At the GGA-PBEsol level, Hf5Se8 (space group C2/m, #12) shows a D(E) averaged from about 0.4 eV below to about 0.4 eV above E_F of 0.381 states/eV per atom.
According to optB88-vdW, Pb replacing Al (Pb_Al) in Hf6InAl (space group P4/mmm, #123) (1 in every 4 substituted) has a D(E) averaged from about 0.4 eV below to about 0.4 eV above E_F of 0.877 states/eV per atom.
At the GGA-PBEsol level, Zr replacing Mg (Zr_Mg) (3-fold site) in low-pressure magnesium boronitride (1 in every 18 substituted) (remark: doubtful) shows a net spin magnetic moment per cell of 0.237 μB and a highest spin magnetic moment among all atomic sites of 0.055 μB.
According to MACE-MPA-0 (machine-learned potential), a neutral P vacancy (V_P) (site 3 of 5) in In7GaP5As3 (space group P3m1, #156) (48-atom supercell, elemental reference states) has a ΔE_f of 1.95 eV.
According to DFT-LDA, a (110)-oriented bismuth orthoniobate surface (space group Cmc21, #36) (film thickness 7.6 Å) has an E_vac − E_VBM of 7.05 eV.
According to r2SCAN meta-GGA, Mn2CrGeN (space group I4/mcm) (remark: doubtful) has an elastic tensor component C11 of 235.8 GPa, an elastic tensor component C12 of 18.72 GPa, an elastic tensor component C13 of 27.92 GPa, an elastic tensor component C33 of 193.9 GPa and an elastic tensor component C44 of -16.69 GPa.
According to GGA-PBEsol, LiIrPb2O6 (space group R3, #146) has a D(E) averaged from about 0.4 eV below to about 0.4 eV above E_F of 0.383 states/eV per atom.
According to MACE-MPA-0 (machine-learned potential), a neutral Ge vacancy (V_Ge) (site 5 of 6) in Ge2SSe (space group P3m1, #156) (48-atom supercell, elemental reference states) has a ΔE_f of -0.26 eV.
At the GGA-PBEsol level, Rh3Cu3Ni2 (space group Amm2, #38) shows a spin polarization near the Fermi level of -7.56 %, a highest spin magnetic moment among all atomic sites of 0.241 μB and a formation energy referenced to the Cmmm phases of Rh3Ni5 and Rh3Cu5 of 29.23 meV atom⁻¹.
At the PET-MAD-S 1.6 (machine-learned potential) level, a (100)-oriented LaPdAuSn2 surface (space group P4/nmm, #129) (film thickness 4.6 Å) shows a surface energy γ of 0.86 J/m2.
According to GGA-PBEsol, Pt substituting for Cu in AgCuAl6 (space group Fm-3m) (1 in 4) (remark: doubtful) has a D(E) averaged from about 0.4 eV below to about 0.4 eV above E_F of 0.379 states/eV per atom.
According to r2SCAN meta-GGA, a (11-20)-oriented MoSiC2 surface (space group R3m, #160) (film thickness 7.7 Å) has a D(E) averaged from about 0.2 eV below to about 0.2 eV above E_F of 0.429 states/eV per atom.
According to r2SCAN meta-GGA, Zn2HfGeO6 (space group R3, #146) has a formation enthalpy of -2.25 eV atom⁻¹.
According to HISS, a (010)-oriented In2AlNP2 surface (space group Imm2, #44) (film thickness 7.9 Å) has a conduction band minimum below the vacuum level of 3.90 eV.
According to HSE06 hybrid DFT, TaNb4Ga3 (space group I4/mcm) has a D(E) averaged from about 0.4 eV below to about 0.4 eV above E_F of 0.487 states/eV per atom.
At the HSE06 hybrid DFT level, a neutral Se vacancy (3-fold site) in Mo6SnSe8 (space group R-3) (30-atom cell) shows a D(E) averaged from about 0.4 eV below to about 0.4 eV above E_F of 0.313 states/eV per atom.